Simulation summary

r2SCAN+D3(BJ) predicts that ZrBr$_2$Cl (space group Amm2) has a cell volume per atom of 29.7 Å^3/atom.
HSE06 predicts that FeLa$_2$MgO$_6$ (space group C2/m) (under 6 GPa) has a magnetic moment per atom of 0.20 μB per atom.
HSE06 gives Sr2TiBiSe6 (space group R-3) (remark: doubtful: it includes the strain energy of another functional's geometry) an E$_{form}$ of -1.18 eV/atom.
MACE-MPA-0 (machine-learned potential) predicts that HfCrAl6 (space group P4/mmm) has a G$_H$ of 80.43 GPa, an E$_{VRH}$ of 197.2 GPa, a stiffness matrix element C11 of 178.7 GPa, a stiffness matrix element C12 of 101.2 GPa, a stiffness matrix element C13 of 71.50 GPa and a stiffness matrix element C33 of 237.2 GPa.
RS-DDH predicts that C$_4$H$_6$O$_2$ (space group P2$_1$/c) (under 1.5 GPa) has a theoretical energy gap of 8.98 eV.
HSE06 gives Ta3Sb4 (space group I4/mmm) a theoretical energy gap of 0.00 eV.
r2SCAN gives MgCaGe (space group P$\bar{6}$2m) (+1.6% axial strain in the [0001] direction) a lattice parameter a of 7.285 angstrom, a c of 4.548 angstrom, a theoretical density of 3.265 g cm⁻³, an average nearest-neighbor distance ⟨d$_{NN}$⟩ of 2.892 angstrom, a d$_{min}$(Mg–first shell) of 2.771 angstrom and a longest center-to-vertex distance in the Mg coordination polyhedron of 3.520 angstrom.
PET-MAD-S 1.6 (machine-learned potential) gives RbZn2Br5 (space group C2) a G$_H$ of 4.74 GPa, an E$_{VRH}$ of 12.35 GPa, a Poisson's ratio (Voigt–Reuss–Hill average) of 0.302, a longitudinal sound speed in the polycrystalline material of 2.069 km s⁻¹, a polycrystalline transverse sound velocity of 1.103 km s⁻¹ and an elastic-constant Debye temperature T$_D$ of 114.6 K.
PBE0 predicts that Al$_6$PAs$_5$ (space group R3) (at the lattice parameters of Ga$_6$PAs$_5$) has a strong-absorption edge at α = 10 × 10⁴ cm⁻¹ of 4.219 eV, a 589 nm reflectivity of 23.08 %, a n(589 nm) of 2.849, a k at 589 nm of 0.000, a n(193 nm) of 2.579 and a k at 193 nm of 3.153.
PBEsol predicts that ZnV$_5$C$_2$ (space group Immm) has a cell volume per atom of 11.1 Å^3/atom.
HSE06 gives a 2D form of As$_5$P (+3% in-plane biaxial strain) (remark: doubtful) an E$_{vac}$ − E$_{CBM}$ of 3.77 eV.
r2SCAN predicts that Au$_5$Pu (space group P6/mmm) has an E$_{form}$ of -0.36 eV/atom.
SevenNet-0 (machine-learned potential) gives Pt$_{14}$CrNb (space group P$\bar{1}$) a cell volume per atom of 15.7 Å^3/atom.
r2SCAN predicts that Ni$_6$Pt$_6$PdCo (space group Cm) has an E$_{form}$ of -0.03 eV/atom.
HSE06 gives a 2D form of potassium oxide a theoretical direct band gap of 1.515 eV.
BEEF-vdW predicts that In$_4$AuPdLa$_{12}$ (space group P$\bar{6}$2m) (under biaxial strain of -2.25% in the (0001) plane, other dimensions fixed) has a density of states N(E) averaged over approximately E$_F$ ± 0.4 eV of 1.350 states/eV per atom, a strain energy per atom of 9.653 meV/atom and a direction-averaged in-plane stress σ$_{ip}$ (positive for tension) of -2.315 GPa.
r2SCAN predicts that ZrPbAl$_2$O$_6$ (space group R3) (R3 chemical order, 100% hetero-pairs) has a cell volume per atom of 10.8 Å^3/atom.
HSEsol+SOC predicts that Sr2ZrTaO6 (space group Fm-3m) has a density of states N(E) averaged over approximately E$_F$ ± 0.2 eV of 0.168 states/eV per atom.
r2SCAN predicts that HfAg$_2$S$_2$Se (space group C2/m) has a theoretical energy gap of 1.35 eV.
r2SCAN predicts that AgCuB$_2$S$_4$ (space group I$\bar{4}$) has an average electron effective mass of 0.52 m_0.
r2SCAN gives RhFe$_3$Si$_4$ (space group R3) (remark: doubtful) a stiffness matrix element C44 of 101.9 GPa, a Poisson's ratio (Voigt–Reuss–Hill average) of 0.350, a longitudinal sound speed in the polycrystalline material of 6.596 km s⁻¹, a polycrystalline transverse sound velocity of 3.169 km s⁻¹ and an elastic-constant Debye temperature T$_D$ of 470.1 K.
vdW-DF2 predicts that ordered CdSe$_{0.5}$Te$_{0.5}$ (space group P3m1) (strained +3% in shear between [0001] and [11$\bar{2}$0]) has a strain energy per atom of 0.913 meV/atom and a shear stress component of 0.274 GPa.
PBEsol gives W$_8$Ni (space group I4/mmm) (at the lattice parameters of TiW$_8$) a density of states N(E) averaged over approximately E$_F$ ± 0.2 eV of 0.857 states/eV per atom.
HSE06+D3(BJ) gives ZrTeClI (space group R3m) an average electron effective mass of 0.77 m_0.
vdW-DF-cx gives NbNiSi (space group Imma) (remark: doubtful: it includes the strain energy of another functional's geometry) an E$_{form}$ of -0.69 eV/atom.
HSE06 predicts that Ga$_4$NP$_2$As (space group P3m1) (P3m1 chemical order, 40% hetero-pairs) (remark: doubtful: it includes the strain energy of another functional's geometry) has an energy difference ΔE with respect to the P3m1 arrangement having 20% dissimilar-atom pairs of -1.685 meV/atom.
rev-vdW-DF2 gives AlInSe3 (space group R3m) an average electron effective mass of 0.11 m_0.
HSE06 predicts that BiLa$_4$S$_7$ (space group P$\bar{4}$m2) (under 3 GPa) has a density of states N(E) averaged over approximately E$_F$ ± 0.4 eV of 0.171 states/eV per atom.
PBEsol gives chalcopyrite ZnGeAs2 (space group I-42d) (+3% biaxial strain in the (100) plane, other dimensions held) a theoretical energy gap of 0.00 eV. When unstrained ZnGeAs2 (I-42d) is measured, the band gap is 1.15 eV.
HSE06+D3(BJ) predicts that SnW$_3$Se$_8$ (space group P$\bar{6}$m2) (remark: doubtful: it includes the strain energy of another functional's geometry) has an E$_{form}$ of -0.40 eV/atom.
RPA@r2SCAN gives MgPd$_3$ (space group I4/mmm) an E$_{form}$ of -0.48 eV/atom.
HISS predicts that WTaB (space group P4/mbm) has a lowest zone-centre optic mode frequency (negative when imaginary) of 107.7 cm-1.